First-principles data

Ac2ZnIn (Fm-3m), (110) surface by RPBE -> E_ads(H) from RPBE -0.468 eV, energy of adsorption of CO (GGA-RPBE) -0.72 eV, ΔE_H* − ΔE_CO* from RPBE 0.25 eV
Dy2Pd2Ge3 (Cmcm), (112) face by RPBE -> E_ads(H) from RPBE -0.29 eV
Mn3Fe2Ge3 (P63/mcm), (0001) face by RPBE -> E_ads(H) from RPBE -0.52 eV
CoNiAl2 (P4/mmm), (102) face by RPBE -> E_ads(H) from RPBE -0.32 eV, E_ads(O) from RPBE -0.29 eV, hydrogen adsorption energy minus oxygen adsorption energy calculated with the RPBE functional -0.02 eV
AgCuHgGeTe4 (I-4), (110) face by RPBE -> E_ads(H) from RPBE 0.51 eV
ε-Cu3Sn (Cmcm), (010) face by RPBE -> E_ads(H) from RPBE -0.13 eV
Pd8ZnSb2 (R-3c), slab: large by RPBE -> E_ads(H) from RPBE -0.41 eV, hydrogen adsorption energy minus sulfur adsorption energy calculated with the RPBE functional 0.93 eV
Pt3Si2 (Cmcm), (130) surface by RPBE -> E_ads(H) from RPBE -0.389 eV, energy of adsorption of CO (GGA-RPBE) -0.89 eV, ΔE_H* − ΔE_CO* from RPBE 0.50 eV